DFT results

Within PBE, a neutral Al-on-Ga antisite defect in AlIn2GaO6 (P-6m2, #187) (40-atom cell) is found to have a calculated widest DOS gap near the Fermi level EF of 1.718 eV and a calculated E_LUMO − E_HOMO of 1.718 eV.
Within PBEsol, YTi2S4I (P4/mmm) is found to have an E_form of -1.39 eV atom⁻¹.
Ga substituting for Si in orthorhombic PtSi (Pnma) (25% Ga) was studied in r2SCAN, where its density of states within about 0.4 eV of the Fermi energy equals 0.199 states/eV per atom.
Within PET-OMAD-S (machine-learned potential), a neutral Se interstitial in Zr2SeTe3 (P3m1) (24-atom cell, from the pure elements) (remark: doubtful: it includes the strain energy of another functional's geometry) is found to have an energy of formation of 0.63 eV.